Calculated properties

Compound, Space group, Case, Theory, Remark, Result
orthorhombic Cd2MgTe6Zn3, "Pmm2, no. 25", "selenium replacing tellurium (site 3 of 6), site fraction 1/12", r²SCAN, -, cell length a 4.425 angstrom; b-axis lattice constant 4.429 angstrom; lattice parameter c 18.98 angstrom; avg. dopant–NN distance (4 neighbors) 2.526 angstrom; ΔV/V (per-atom volumes) -1.760 %
monoclinic AgCa2CuLa2Pd2, "Cm, no. 8", -, HSE, -, "near-Fermi-level density of states (DOS, window half-width ≈ 0.4 eV) 0.566 states/eV per atom; modulus of rigidity (Hill average) 19.03 GPa; Young's modulus (Voigt–Reuss–Hill average) 50.52 GPa; largest normal-mode wavenumber at the simulation cell's Brillouin-zone center 184.6 cm⁻¹; energy relative to the composition-weighted average of CaLaPdCu and CaLaPdAg in their Amm2 forms 2.415 meV atom⁻¹; isotropic Poisson ratio (VRH) 0.327"
Sr2RuRhO6, R-3, "neutral H interstitial, 30-atom cell", r²SCAN, -, max. displacement of host atoms 0.383 angstrom
triclinic Br2Cl2GaOTa, "P1, no. 1", -, r2SCAN+rVV10, -, reciprocal of the direction-averaged inverse hole effective mass 0.726 mₑ
orthorhombic As3GePd4Sr2, "C222, no. 21", -, GGA-PBEsol, -, "near-Fermi-level density of states (DOS, window half-width ≈ 0.4 eV) 0.516 states/eV per atom"
orthorhombic Hg3S2Se, "Cmc2_1, no. 36", -, Stillinger-Weber (force field), -, volume 26.1 Å³/atom
triclinic As2Bi3SbY6, "P-1, no. 2", "lanthanum replacing yttrium (next to 3 As and 3 Bi), site fraction 1/18", r²SCAN, -, "near-Fermi-level density of states (DOS, window half-width ≈ 0.4 eV) 0.136 states/eV per atom"
hexagonal cadmium monoxide, "P6_3/mmc, no. 194", "(10-11) face, 8.2 Å thick", GGA-PBEsol, -, electron affinity (EA) 5.51 eV
Hf2ZrSe6, C2/m, "sheet, 2 layers", rev-vdW-DF2, -, reciprocal of the direction-averaged inverse hole effective mass 0.176 mₑ
NiCuSb2, P-3m1, "(11-20) surface, 4.0 Å film", GGA-PBEsol, -, work function φ 4.35 eV
NbNi3, R-3m, -, PET-OMat-S (machine-learned potential), without LO-TO splitting, highest-frequency Γ mode without LO–TO splitting 263 cm⁻¹
CuAlTe2, I-42d, "Fe substituting for Cu, 1 in 8", GGA-PBEsol, -, net spin magnetisation per cell 3 μB; maximum site-projected spin moment 2.584 μB